First-principles data

Formula	Symmetry	System	Functional	Remark	Total energy with respect to the Pm configuration with 38% unlike-atom pairs [meV per atom]
Ga3AlN4 (gallium aluminum nitride)	Pm, #6	Pm order with 33% unlike pairs	PW91	doubtful: it includes the strain energy of another functional's geometry	0.347
MgZn3O4 (magnesium zinc oxide)	Cm, #8	P3m1 order	LDA	-	2.208
GaAl3N4 (gallium aluminum nitride)	Pm, #6	Pm order with 42% unlike pairs	r²SCAN	-	0.146